First-principles data

When a Sc dopant on an Al site (Sc_Al) in AlSb is calculated with r2SCAN+rVV10 with HSE06 band edges, the single stable charge state of the dopant is 0.00 e.

We ran DD-RSH-CAM on a Ca dopant on a Ge site (Ca_Ge) in Ge4SeS3 (P-1, no. 2) (ordered-alloy cell, site 2i, S coordination number 3, mean interatomic distance to these S atoms 2.44 Å) and found that its single stable charge state of the dopant is 0.00 e.

When a Sb dopant on a P site (Sb_P) in AlGa3P4 (P-43m, no. 215) (chemically ordered alloy) is calculated with DD-RSH-CAM, the single stable charge state of the dopant is 0.00 e.

When an Y dopant on an In site (Y_In) in AlInP2 (P-4m2, no. 115) is calculated with DD-RSH-CAM, the single stable charge state of the dopant is 0.00 e.